r2SCAN+rVV10 gives P63/mcm Y5Ge3(0001) on F-43m InAs(111)A a shortest distance across of 2.56 Å and an interface dipole of -2.23 eV. r2SCAN+rVV10 predicts that B2 CoHf (No. 221) (partner: MgO(001), face: (0 0 1)) has a work of adhesion to MgO(001) by r2SCAN+rVV10 of 2.35 J/m². r2SCAN+rVV10 gives P-3m1 Sb2Te(0001) on R-3m KLaO2(0001) a shortest distance across of 3.56 Å and an interface dipole of 2.45 eV. r2SCAN with HSE06 band edges predicts that Ga2AsSb(110) with an Er3Si5 overlayer (remark: this method failed a lab check: a barrier's change between two contacts on one III–V crystal; this method failed a lab check: a barrier's change between two nitrides or other such compounds on Si or Ge; 4f levels left out) has an electron barrier of 0.0744 eV and a hole barrier of 0.337 eV. r2SCAN+rVV10 with HSE06 band edges predicts that the fcc Cu(100)/hexagonal MoTe2(0001) contact (remark: this method failed a lab check: a barrier's change between two metals on one substrate) has an electron barrier of 0.337 eV and a hole barrier of 0.872 eV. r2SCAN predicts that Ni2Pd13 (P-1) has a net magnetic moment of 0.4 μB/atom. r2SCAN+rVV10 gives hexagonal Co(0001) on top of cubic CdSe(110) a shortest distance across of 2.41 Å and an interface dipole of 0.617 eV. r2SCAN+rVV10 with HSE06 band edges predicts that the cubic RuAl(100)/monoclinic ZnSiO3(010) contact (remark: this method failed a lab check: a barrier's change between two metals on one substrate) has an electron barrier of 2.15 eV and a hole barrier of 3.40 eV. r2SCAN+rVV10 with HSE06 band edges predicts that Pm-3m LaAlO3(110) on Cmc21 Si2N2O(110) has a valence offset (film less substrate) of -0.758 eV and a conduction offset (film less substrate) of -2.54 eV. r2SCAN+rVV10 with HSE06 band edges gives Fm-3m Pt(110) on Pnnm InS(100) (remark: this method failed a lab check: a barrier's change between two metals on one substrate) an electron barrier of 0.360 eV and a hole barrier of 1.53 eV. r2SCAN+rVV10 with HSE06 band edges predicts that cubic BP(110) deposited on cubic AlP(100), fit 2 has a valence offset (film less substrate) of 0.402 eV and a conduction offset (film less substrate) of 0.0869 eV. r2SCAN+rVV10 gives cubic TiIr3(110) on top of orthorhombic Au2O3(010) a shortest distance across of 1.75 Å and an interface dipole of -2.01 eV. HSE06 with r2SCAN's spin-orbit shift gives the GaS/BiTeBr vdW heterojunction a calculated upper sheet's gap of 3.30 eV. r2SCAN+rVV10 gives tetragonal AuI(001) on top of hexagonal SrIn2P2(0001), fit 2 a work of separation of 0.333 J/m², a shortest distance across of 2.90 Å and an interface dipole of 0.100 eV. r2SCAN+rVV10 with HSE06 band edges predicts that the rhombohedral Ti5Al2C3(0001)/trigonal HfS2(0001) contact (remark: this method failed a lab check: a barrier's change between two metals on one substrate) has an electron barrier of 0.242 eV and a hole barrier of 1.60 eV. r2SCAN+rVV10 predicts that cubic CaF2(110) on top of cubic Si(110), fit 4 has a work of separation of 0.645 J/m², a shortest distance across of 1.72 Å and an interface dipole of -2.79 eV. r2SCAN+rVV10 gives tetragonal SrCu2O2(100) on top of rhombohedral MgB9N(0001) a work of separation of 1.34 J/m², a shortest distance across of 1.96 Å and an interface dipole of -0.321 eV. r2SCAN gives tetragonal Cu2Sc (No. 139) a volume of 15 Å³/atom. r2SCAN+rVV10 gives hexagonal NbN(10-10) on top of hexagonal perovskite Ba5Nb4O15(0001) (remark: this method failed a lab check: work of separation) a work of separation of 0.452 J/m². r2SCAN+rVV10 predicts that AlB2-type ThNi2(10-11) on top of hexagonal MnAs(10-10) has a work of separation of 2.30 J/m², a shortest distance across of 2.32 Å and a contact potential of -1.79 eV. r2SCAN+rVV10 predicts that monoclinic TiS3(001) on top of monoclinic BiVO4(010) has a work of separation of 0.300 J/m², a shortest distance across of 2.94 Å and an interface dipole of -0.225 eV. r2SCAN+rVV10 with HSE06 band edges predicts that orthorhombic SrCO3(101) deposited on triclinic HfZrO4(001) [baddeleyite (001)] has a valence offset (film less substrate) of -0.818 eV and a conduction offset (film less substrate) of 0.216 eV. r2SCAN+rVV10 with HSE06 band edges gives the ZrSSe/PtSe2 vdW heterojunction an electron barrier from the lower sheet into the upper of -0.781 eV. r2SCAN+rVV10 predicts that β-Mo2N(100) on top of stannite Ag2ZnSnS4(110) has a shortest distance across of 2.42 Å and an interface dipole of -1.09 eV.